First-principles data

| compound | system | theory | remark | result |
|---|---|---|---|---|
| non-crystalline InGaZnO4 | O atom (neighbours Ga at 1.86 Å (which has 4 O), Ga at 2.04 Å (5 O), In at 2.15 Å (6 O)), melt-quench model no. 3, without defects, 1 eV smearing, energy calibration from the experimental ZnO peak position | r2SCAN with half a core hole | such values missed their lab check; a learned potential made the glass | oxygen K-edge photoabsorption onset (defined by σ reaching 0.25 Mb) 531.36 eV; intensity-weighted mean energy of the O K-edge absorption (528–548 eV) 538.70 eV; O K-edge XANES peak energy (peak 1 of 4) 534.3 eV; photon energy of O K-edge absorption peak 2 of 4 539.2 eV; O K-edge XANES peak position (peak 3 of 4) 541.9 eV; O K-edge NEXAFS peak position (4th of 4) 547.0 eV |
| a-InZnO (In:Zn = 1:1) | O atom (neighbours Zn at 2.00 Å (which has 4 O), Zn at 2.04 Å (4 O), In at 2.11 Å (5 O), In at 2.29 Å (5 O)), melt-quench model no. 4, without defects, 1 eV smearing, energy calibration from the experimental ZnO peak position | r2SCAN with half a core hole | such values missed their lab check; a learned potential made the glass | oxygen K-edge photoabsorption onset (defined by σ reaching 0.25 Mb) 531.42 eV; intensity-weighted mean energy of the O K-edge absorption (528–548 eV) 538.50 eV; O K-edge XANES peak energy (peak 1 of 4) 533.6 eV; photon energy of O K-edge absorption peak 2 of 4 535.1 eV; O K-edge XANES peak position (peak 3 of 4) 539.9 eV; O K-edge NEXAFS peak position (4th of 4) 546.0 eV |
| amorphous mixed oxide of indium, gallium and zinc in the atomic proportions 10:1:1 | O atom (neighbours In at 2.08 Å (which has 5 O), In at 2.20 Å (5 O), In at 2.27 Å (6 O)), melt-quench model no. 1, without defects, 1 eV smearing, energy calibration from the experimental ZnO peak position | LAK with a full core hole on r2SCAN geometries | such values missed their lab check; a learned potential made the glass | oxygen K-edge photoabsorption onset (defined by σ reaching 0.25 Mb) 530.97 eV; intensity-weighted mean energy of the O K-edge absorption (528–548 eV) 537.98 eV; O K-edge XANES peak energy (peak 1 of 4) 532.9 eV; photon energy of O K-edge absorption peak 2 of 4 537.9 eV; O K-edge XANES peak position (peak 3 of 4) 543.5 eV; O K-edge NEXAFS peak position (4th of 4) 546.5 eV |
| amorphous In-Ga-Zn oxide (In:Ga:Zn = 4:2:3) | O atom (neighbours Ga at 1.80 Å (which has 4 O), Ga at 1.83 Å (4 O), In at 2.17 Å (6 O)), defect-free, quenched sample 2, 1 eV broadening, energy scale calibrated to ZnO's measured peak | LAK with a full core hole on r2SCAN geometries | such values missed their lab check; a learned potential made the glass | oxygen K-edge photoabsorption onset (defined by σ reaching 0.25 Mb) 532.76 eV; intensity-weighted mean energy of the O K-edge absorption (528–548 eV) 538.86 eV; O K-edge XANES peak energy (peak 1 of 3) 534.7 eV; photon energy of O K-edge absorption peak 2 of 3 538.4 eV; O K-edge XANES peak position (peak 3 of 3) 546.8 eV |
| amorphous In-Ga-Zn oxide (In:Ga:Zn = 1:2:1) | O atom (neighbours Zn at 1.92 Å (which has 4 O), Ga at 1.95 Å (5 O), In at 2.19 Å (5 O), In at 2.22 Å (6 O)), defect-free, quenched sample 3, 1 eV broadening, energy scale calibrated to ZnO's measured peak | LAK with a full core hole on r2SCAN geometries | such values missed their lab check; a learned potential made the glass | oxygen K-edge photoabsorption onset (defined by σ reaching 0.25 Mb) 531.81 eV; intensity-weighted mean energy of the O K-edge absorption (528–548 eV) 539.04 eV; O K-edge XANES peak energy (peak 1 of 2) 533.9 eV; photon energy of O K-edge absorption peak 2 of 2 541.4 eV |
| amorphous In-Zn oxide (In:Zn = 1:3) | O atom (neighbours Zn at 1.94 Å (which has 5 O), In at 2.08 Å (5 O), In at 2.16 Å (6 O)), defect-free, quenched sample 2, 1 eV broadening, energy scale calibrated to ZnO's measured peak | r2SCAN with a full core hole | such values missed their lab check; a learned potential made the glass | oxygen K-edge photoabsorption onset (defined by σ reaching 0.25 Mb) 531.46 eV; intensity-weighted mean energy of the O K-edge absorption (528–548 eV) 538.12 eV; O K-edge XANES peak energy (peak 1 of 3) 533.2 eV; photon energy of O K-edge absorption peak 2 of 3 535.3 eV; O K-edge XANES peak position (peak 3 of 3) 545.8 eV |
| amorphous In-Ga oxide (In:Ga = 3:1) | O atom (neighbours In at 2.13 Å (which has 6 O), In at 2.16 Å (6 O), In at 2.16 Å (6 O), In at 2.18 Å (6 O)), defect-free, quenched sample 1, 1 eV broadening, energy scale calibrated to ZnO's measured peak | r2SCAN with half a core hole | such values missed their lab check; a learned potential made the glass | oxygen K-edge photoabsorption onset (defined by σ reaching 0.25 Mb) 532.20 eV; intensity-weighted mean energy of the O K-edge absorption (528–548 eV) 538.51 eV; O K-edge XANES peak energy (peak 1 of 2) 534.4 eV; photon energy of O K-edge absorption peak 2 of 2 539.0 eV |
| amorphous mixed oxide of indium, gallium and zinc in the atomic proportions 1:1:4 | O atom (neighbours Zn at 1.94 Å (which has 4 O), Zn at 1.95 Å (4 O), Zn at 2.01 Å (4 O), Zn at 2.02 Å (3 O); 2.6 Å from the defect) at an O vacancy (charge 0; the missing O was bonded to 1 In and 3 Zn; nearest metals Zn at 1.5 Å, Zn at 1.7 Å, In at 1.9 Å, Zn at 2.5 Å and Zn at 3.6 Å), broadening of 1 eV, energy axis shifted so the ZnO peak matches experiment | r2SCAN with half a core hole | such values missed their lab check; a learned potential made the glass | oxygen K-edge photoabsorption onset (defined by σ reaching 0.25 Mb) 532.17 eV; intensity-weighted mean energy of the O K-edge absorption (528–548 eV) 538.76 eV; O K-edge absorption peak energy (single peak) 536.5 eV |